Computed values

Crystal, Case, Method, Mean linear eigenstrain of the cell [%], Δa/a per unit doping concentration [Å^3]
heavily doped Si (Fd-3m) with O substituting for 0.781% of the host atoms (3.9×10²⁰ cm⁻³), "periodic array of neutral dopants, at the undoped r2SCAN lattice, site symmetry mm2", r2SCAN, -0.146, -3.77